amorphous InGaZnO4 with a low mass density of 5.24 g cm⁻³, O atom (bonded to 2 In and 2 Zn at 2.02 to 2.23 Å), defect-free quenched configuration #4 by HSE06 on r2SCAN geometries (remark: such values missed their lab check; a learned potential made the glass) -> quadrupole coupling C_Q of ¹⁷O 1.64 MHz